Simulation summary

According to PBEsol on HSE06 geometries, Pt on Si's site in diamond cubic Si (Fd-3m) (charge -1, spin 1/2, about C1 symmetry, nucleus: Pt with 4 Si at 2.31 to 2.34 Å, part of the defect and with the most spin) (remark: transition-metal guests' couplings missed their lab check; not the lowest state that a search found; the ground state is unsure; the orbital term is left out, and may be large) has a ¹⁹⁵Pt dipolar hyperfine constant A_dip (A∥ = A_iso + 2A_dip) of 167 MHz.